Calculated properties

1. LuTa7O19 [P-6c2]: DFT (r2SCAN) average electron effective mass 3.50 m₀